Computed values

[PBEsol] BaLaMg2Ni (P4/mmm): formation energy = -0.1 eV per atom
[PBEsol] strontium metatantalate (C2/m), (100) plane strained biaxially by +1.5%: hole mass (harmonic mean over directions) = 1.197 m_e, energy relative to the unstrained cell = 3.624 meV/atom, mean in-plane stress, positive in tension = 2.839 GPa